{"formula": "cubic perovskite CsHgF3", "xc": "r2SCAN", "remark": "without LO-TO splitting", "highest optical phonon frequency at Γ [cm⁻¹]": 353}
{"formula": "Zr3TiO8", "sg": "I-42m", "xc": "r2SCAN", "remark": "without LO-TO splitting", "highest optical phonon frequency at Γ [cm⁻¹]": 747}
{"formula": "orthorhombic S3 Sc1 Tb1", "sg": "Pnma", "xc": "r2SCAN", "remark": "without LO-TO splitting", "highest optical phonon frequency at Γ [cm⁻¹]": 360}
{"formula": "monoclinic Cl2 O8 Zn1", "sg": "P21/c", "xc": "r2SCAN+rVV10", "remark": "without LO-TO splitting", "highest optical phonon frequency at Γ [cm⁻¹]": 1280}